Computed values

Compound & Space group & Functional & Remark & Result \\
\hline
RhAl3 & P63/mmc & DFT (r2SCAN) & - & closest Rh–Al contact distance 2.46 Å \\
monoclinic Ca$_3$PaN$_4$ & P2/c & DFT (r2SCAN) & - & formation energy from the elements -1.4 eV/atom \\
PbZnP2O7 & P21/c & r²SCAN shifted to the HSE06 gap & - & principal refractive index at 589 nm (axis nearly normal to the ab plane) 1.80; n (E ∥ b, λ = 589 nm) 1.80; refractive index n at 10° from [100] (λ = 589 nm) 1.82 \\
Cs2TeAt6 & Fm-3m & r²SCAN+rVV10 & - & mean atomic volume 47 Å3/atom \\
orthorhombic WB & - & DFT (r2SCAN) & - & elastic tensor component C$_{44}$ 220 GPa; elastic tensor component C$_{55}$ 260 GPa; elastic tensor component C$_{66}$ 247 GPa \\
Ta2MnB2 & P4/mbm & DFT (r2SCAN) & - & calculated band gap in the presence of spin-orbit coupling 0.00 eV \\
tetragonal ScIrGa$_5$ & P4/mmm & DFT (r2SCAN) & - & intensity reflection coefficient at 450 nm 51 %; intensity reflection coefficient at 550 nm 55 %; intensity reflection coefficient at 633 nm 56 %; intensity reflection coefficient at 650 nm 56 % \\
orthorhombic Mo$_3$NiB$_3$ & Cmcm & DFT (r2SCAN) & - & unscreened intraband plasma energy 3.86 eV; unscreened plasma energy (minimum over polarisation directions) 3.53 eV; α$_s$ (opaque sample) 40 %; VLT (10 nm film) 17 %; width of the hyperbolic region 0.00 eV; average interband ε₂ between 800 and 2500 nm 47 \\
orthorhombic YNi$_2$Zn & Pmma & DFT (r2SCAN) & metallic, and in good metals electrons carry most of the heat & B/G 2.03; v$_l$ 4.83 km/s; transverse sound velocity 2.64 km/s; Debye-averaged speed of sound 2.94 km/s; Debye temperature θ$_D$ 348 K; minimum lattice thermal conductivity κ$_{min}$ 0.89 W/m-K \\
monoclinic BiIn$_2$GaSe$_6$ & C2/c & r²SCAN+rVV10 & - & principal EFG component V$_{zz}$ at the Bi site -10.1 ×10²¹ V/m²; Bi quadrupolar asymmetry parameter η$_Q$ 0.85; Bi quadrupolar coupling constant C$_Q$ (absolute value) 103 MHz; highest NQR transition frequency for Bi 16.1 MHz; principal EFG component V$_{zz}$ at the In site -12.8 ×10²¹ V/m²; In quadrupolar asymmetry parameter η$_Q$ 0.54 \\
hexagonal Na$_5$Np$_3$O$_{12}$ & P$\bar{6}$2m & hybrid DFT (HSE06) & - & calculated band gap E$_g$ 0.0 eV \\
tetragonal Sr$_2$Ag$_4$In$_3$Sn & P$\bar{4}$m2 & DFT (r2SCAN) & - & calculated band gap in the presence of spin-orbit coupling 0.00 eV \\